Cu16Cd7PdO32 (space group I-4) by r2SCAN+U => largest local moment 0.65 Bohr magnetons, saturation magnetisation μ_0M_s 0.04 T
Sn4TeS3 (space group Pm), neutral Sn vacancy, Sn-rich by r2SCAN+rVV10 => E_form 0.79 eV